| crystal | space group | case | functional | remark | ΔE_sub [eV] |
|---|---|---|---|---|---|
| Nb2WS4Se2 | - | P_{Se} in a sheet, 1 of 8 replaced | PET-OMat-S (machine-learned potential) | - | 1.6 |
| gamma-Ge3N4 | Fd-3m, #227 | Re_{Ge} (6-fold site), 1 of 12 replaced | DFT (r2SCAN) | doubtful | 1.5 |